Simulation summary

Within HSE, C on Si's site next to interstitial Cu in diamond cubic Si (space group Fd-3m) (net spin 1 μB at charge 0 and 0 μB at charge -1, in a metastable form at charge 0) (remark: one charge is never the lowest (negative U); the pair isn't bound at some charges; one vibration describes it poorly; such barriers missed their lab check, and real ones can be far lower) is found to have a classical barrier for electron capture at charge state 0 (configuration-coordinate diagram) of 0.01 eV, a Marcus electron-capture barrier, q = 0 of 0.01 eV and a Marcus-theory energy barrier to hole capture, initial charge -1 of 0.04 eV.

Within RPBE, a Ta dopant on an Al site in theta-copper dialuminide (remark: not checked against measurements) is found to have a lowest principal elastic dipole moment (positive sign: defect expands the lattice) of -0.7 eV, a second-largest principal component of the elastic dipole tensor (positive if the defect expands the lattice) of -0.2 eV and a maximum eigenvalue of the elastic dipole tensor P_ij (positive = expansive) of 0.5 eV.

Within ωB97M-V without VV10//ωB97X-D3(BJ), gaseous Ge(NH2)4 (name: tetraaminogermane) (remark: not checked against measurements) is found to have a mean static electronic polarizability volume α′ of 9.91 Å^3.

Within HSE06 on r²SCAN+rVV10 geometries, monoclinic P21/c Hf0.5Zr0.5O2 (film constrained in plane to the (011) net of the polar phase, biaxially strained by +1%, own lowest-energy orientation, alloy modeled by one Hf16Zr16O64 SQS) (remark: not checked against measurements) is found to have a calculated bandgap of 5.5 eV.

Zn,O-codoped wurtzite GaN with 8.33% of the cation sites occupied by Zn and 8.33% of the anion sites by O (zero stress, one Ga44Zn4N44O4 special quasirandom structure (SQS)) was studied in GGA-PBEsol (remark: the same calculation in r2SCAN+rVV10 missed its lab check), where its electronic dielectric constant in the basal plane equals 5.80 and its ε_zz^∞ (z ∥ c) equals 5.99.

the Ca + Au system (two neutral atoms in free space) (unrestricted formalism, lowest electronic state obtained) was studied in scalar-relativistic r²SCAN, where its net number of unpaired spins at a separation of 1.3 Å equals 1, its net number of unpaired spins at a separation of 1.4 Å equals 1, its net number of unpaired spins at a separation of 1.5 Å equals 1, its net number of unpaired spins at a separation of 1.6 Å equals 1, its net number of unpaired spins at a separation of 1.8 Å equals 1 and its net number of unpaired spins at a separation of 2 Å equals 1.

Within RPBE//r²SCAN+rVV10, α-cristobalite SiO2(101) with a single-silanol density of 4.9 nm⁻², after 4.9 nm⁻² of OH were swapped for F (1.63 nm² surface cell) is found to have a change in vacuum level on surface modification, aligned to the potential in the slab interior of 1.04 eV.

Within ωB97M-V//ωB97X-D3(BJ), the gas-phase electron-impact dissociative ionization NO3 + e⁻ → O⁺ + NO2 + 2e⁻ (parent molecule: the neutral radical of the nitrato ligand) (remark: not checked against measurements; unsure, as CCSD(T) disagrees) is found to have a reaction threshold energy from thermochemistry at 0 K of 15.84 eV.

a Ru(0001) B step with a triangular microfacet, Bi at every third edge position and a single Ru adatom at it was studied in GGA-PBEsol (remark: the same calculation in r2SCAN+rVV10 missed its lab check on metal adatoms; the adatom is metastable, as it's lower once it enters or rearranges the surface; functionals disagree on its spin; the added element's arrangement is assumed), where its E_ads at the step foot (vs. free atom, negative = bound) equals -6.825 eV.

gaseous HfCl3(NC4H8) (name: trichloro(pyrrolidino)hafnium) was studied in B2GP-PLYP-D3(BJ)//ωB97X-D3(BJ) (remark: not checked against measurements), where its IE_v equals 9.03 eV, its adiabatic ionization energy equals 8.28 eV, its adiabatic electron affinity equals 0.48 eV and its vertical detachment energy (VDE) of the anion equals 1.54 eV.

the first transition state of Si-O bond breaking in the wet etching of SiO2 by aqueous OH⁻ (cluster model Si(OH)3-OSiH3) (2 further explicit waters, etchant at 1 mol/L, associative path; at this point: Si-O forms) was studied in B3LYP-D4/C-PCM, where its Si-O bond distance (bond to the leaving group) equals 1.670 Å, its imag. freq. (abs. value) equals 195 cm⁻¹, its Si-O distance (forming bond) equals 2.368 Å and its bond angle between the attacking and departing groups equals 177 deg.

Within r²SCAN+rVV10//rev-vdW-DF2, adsorbed NH on Si-terminated IrSi(011), with lattice axes ordered b < a < c (surface cell area 1.57 nm²) (remark: not checked against measurements; lies above a mixture of thinner and denser layers in rev-vdW-DF2) is found to have an adsorbate formation energy averaged over the layer, 2.5 nm⁻², with chemical potentials set by NH3(g) and H2(g) of 0.35 eV, an adsorbate formation energy averaged over the layer, 5.1 nm⁻², with chemical potentials set by NH3(g) and H2(g) of 0.31 eV and an adsorbate formation energy averaged over the layer, 7.6 nm⁻², with chemical potentials set by NH3(g) and H2(g) of 0.27 eV.

An O atom (bonded to 3 In; 3.12 Å from the defect) at an O vacancy holding two H (charge 0; as two H on metals; the missing O was bonded to 2 In, 1 Ga and 1 Zn; nearest metals Zn at 2.0 Å, Ga at 2.4 Å, In at 2.5 Å, In at 2.5 Å and Ga at 3.3 Å) in amorphous InGaZnO4 of low density (4.75 g/cm³) was studied in HSE06 on r²SCAN geometries (remark: such values missed their lab check; a learned potential made the glass), where its ¹⁷O C_Q equals 5.37 MHz.

Within RPBE ΔSCF on r²SCAN+rVV10 geometries, a surface Mo atom (bonded to 2 N; 0.4 Å below the surface's top heavy atom; one of 8 alike) of clean β-Mo2N(001) surface (remark: its lab check passed, but had no case like this) is found to have a ΔE_B(Mo 3d5/2) relative to the substrate line of -0.24 eV.

Si hopping between interstitial positions in W2C (tungsten semicarbide) (space group P-31m) was studied in r²SCAN (remark: not checked against measurements), where its migration energy in the (001) plane equals 1.25 eV, its migration energy for three-dimensional diffusion equals 2.16 eV and its solution energy at the highest saddle point, relative to bulk Si equals 5.38 eV.

The reaction OH* + MeSO3H → O3SMe* + H2O (MeSO3H = methanesulfonic acid) on a-HfO2 slab with 6.7 surface OH per nm² (A = 1.19 nm², P = 10 Pa) was studied in transition-state theory on optB88-vdW//r²SCAN+rVV10 (remark: r2SCAN+rVV10 missed its lab check on sticking probabilities; no saddle was found; one patch of a glass that a learned potential made; other bonds change too; with estimated vibrations), where its log10(r_net / s⁻¹) per site at 150 °C, competing reactions neglected equals 4.4, its log10(r_net / s⁻¹) per site at 250 °C, competing reactions neglected equals 4.1, its log10(r_net / s⁻¹) per site at 350 °C, competing reactions neglected equals 3.2 and its log10(r_net / s⁻¹) per site at 450 °C, competing reactions neglected equals 3.1.

gaseous [VMe4]2 was studied in ωB97M-V//PBE0-D3(BJ) (remark: spin-contaminated; a ground state's spin is unsure), where its E(S = 1) − E(S = 0) equals 0.0 kJ/mol.

gaseous Mo(C2H4)(CO)2⁺ (cation of: dicarbonyl(ethylene)molybdenum) was studied in ωB97M-V//ωB97X-D3(BJ) (remark: a ground state's spin is unsure), where its spin multiplicity of the ground state equals 2.

penetration of atomic fluorine into the silicon-terminated (111) surface of CoSi2 (4.0 at./nm² of adsorbed F (2 per simulation cell), weakest-bound atom migrating from the shallower (≤ 2.58 Å) to the deeper (2.58–5.16 Å) subsurface region, most stable site in each, others as surface spectators) was studied in rev-vdW-DF2 (remark: not checked against measurements; the thin clean slab is slightly more stable with its upper planes slid; metastable, as a structure with a displaced host atom lies lower; a whole plane shifted sideways, so it may depend on the slab's size; a lower minimum on the outer side makes the barrier from there higher; the saddle leads to a state with a displaced host atom), where its overall barrier height excluding zero-point energy equals 0.61 eV, its zero-point energy correction to the barrier equals -0.01 eV and its frequency factor at 300 °C equals 3.9e+12 s⁻¹.

A Si atom (bonded to 3 O at 1.68 to 1.70 Å and 1 Hf at 2.75 Å; 1.8 Å from the defect's centre; 0.7 Å into the amorphous SiO2 from the interface) at an O vacancy (charge -1; spin moment 1 μB; 0.5 Å into the monoclinic HfO2 from the interface) in a stack of m-phase HfO2(001) on an amorphous SiO2 layer was studied in PBEsol ΔSCF on HSE06 geometries (remark: atoms' shifts narrowly missed their lab check; one small model of the interface; the mean of any spin-split line; the frozen core made Si's shifts 12% too large in test molecules), where its E_B(Si 2p, with defect) − E_B(Si 2p, same atom without defect) equals -2.28 eV.

gaseous WO2Me (name: methyldioxotungsten) was studied in PBE0-D3(BJ)//ωB97X-D3(BJ) (remark: not checked against measurements), where its IE_v equals 9.16 eV, its adiabatic ionization energy equals 8.61 eV, its E(neutral) − E(anion) with both at the neutral equilibrium geometry equals 1.62 eV, its adiabatic electron affinity equals 1.79 eV and its vertical detachment energy (VDE) of the anion equals 2.08 eV.

Within GGA-PBEsol, C15 Mo2Zr (space group Fd-3m) (r2SCAN-optimized geometry) is found to have an areal ballistic conductance for transport normal to the (001) plane of 0.634 ×10¹⁵ S/m², an areal ballistic conductance for transport normal to the (110) plane of 0.639 ×10¹⁵ S/m² and an areal ballistic conductance for transport normal to the (111) plane of 0.621 ×10¹⁵ S/m².

Within HSE06 on r²SCAN geometries, the coherent twin interface on the (111) plane in SiC (carborundum) (space group F-43m) (rotation twin, 3% tensile strain normal to the plane, including the work done against that constant stress, repeat distance 36 Å) (remark: not checked against measurements) is found to have a calculated band gap of the perfect crystal of 2.142 eV.

An O atom (bonded to 2 In and 2 Ga at 1.86 to 2.44 Å) in amorphous In-Ga-O with In:Ga = 2:1 (no defects, quench #2) was studied in HSE06 on r²SCAN geometries (remark: such values missed their lab check; a learned potential made the glass), where its ¹⁷O C_Q equals 2.72 MHz.

the third transition state in the aqueous cleavage of the Si-Si bond of Si(SiH3)(CH3)(OH)-SiH3 (a cluster model of silicon with carbon) by OH⁻ (3 further explicit waters, etchant at 1 mol/L, associative path; at this point: H transfer) was studied in B3LYP-D4/C-PCM, where its Si–Si distance to the leaving group equals 4.004 Å and its imag. freq. (abs. value) equals 1105 cm⁻¹.

Within ωB97X-D3(BJ), gaseous RuCl(CO)3 (name: tricarbonylchlororuthenium) is found to have a maximum bond angle θ(C-Ru-Cl) of 180 deg.

Within GGA-PBEsol, Ti_Hf in the TiN(001)/m-HfO2(010)/TiN(001) stack with 3.7 excess O per nm² (within the monoclinic HfO2 layer, d = 3.2 Å from the electrode's outermost plane, interface 1, 6 O neighbours, 9.4×10¹³ cm^-2) (remark: one site in one model; only its sign was checked against measurements) is found to have an electron injection barrier shift (positive = EWF increase) of 0.02 eV.

Within r²SCAN, an interstitial H atom complexed with a C dopant on an O site in α-aluminium oxide (space group R-3c) (charge -1, atom: C with 1 H at 1.08 Å and 4 Al at 1.88 to 1.97 Å, part of the defect) is found to have a net Bader charge on C in the ground state of -2.10 e.

Within ωB97M(2)//PBE0-D3(BJ), the gas-phase reaction TiF4(thf) → TiF4 + THF (thf: tetrahydrofuran) (remark: not checked against measurements) is found to have a bond-breaking enthalpy at 298 K of 71.1 kJ/mol.

Within r²SCAN+rVV10, a free-standing (011) slab of polar orthorhombic (Pca21) ZrO2 with 8 cation layers (polar axis [001], HF-covered surfaces (3 HF/38 Å² each)) (remark: not checked against measurements) is found to have a polar displacement in the middle of the film as a fraction of the bulk value, along the bulk displacement direction of 67 %, a magnitude of the in-plane relative cation–anion displacement in the middle of the slab of 0.202 Å and a surface-normal component of the polar displacement at mid-thickness (cations vs. anions, toward the positive face) of 0.073 Å.

Within LAK on r²SCAN geometries, a Zn atom (bonded to 4 O at 1.93 to 2.03 Å) in amorphous 1:1:2 indium-gallium-zinc oxide (no defects, quench #2) (remark: such values missed their lab check; a learned potential made the glass) is found to have a zinc-67 quadrupolar coupling C_Q of 18.5 MHz.

Experimentally, Ir (fcc, Fm-3m) has a cohesive energy of 6.94 eV per atom. Ir (space group Fm-3m) was studied in rev-vdW-DF2, where its cohesive energy of the solid equals 7.71 eV/atom.